{"formula": "interstitial oxygen near the interface between amorphous Al2O3 and the underlying amorphous InGaZnO4", "case": "0.5 Å from interface 2 on the a-InGaZnO4 side, q = +2: 1 O + 1 Zn neighbours, q = -2: 1 Al + 2 In + 1 Zn neighbours", "xc": "r²SCAN", "remark": "one site in one model; the glass itself may hold the carrier; includes a wider rearrangement of the stack; not converged with the cell's size; its depth differs with its charge; the same calculation in HSE06 missed its lab check", "transition level above valence band of amorphous InGaZnO4 (+1/-2) [eV]": 0.62}
{"formula": "substitutional In on the Si site near the a-SiO2/a-InGaZnO4 interface, model 2", "case": "within a-SiO2, 0.3 Å beyond interface 1, first shell of 4 O", "xc": "HISS", "remark": "one site in one model; includes a wider rearrangement of the stack; involves a charge at which the stack's own anions bond to each other; not converged with the cell's size; the same calculation in HSE06 missed its lab check", "transition level above valence band of amorphous InGaZnO4 (+1/0) [eV]": 0.96}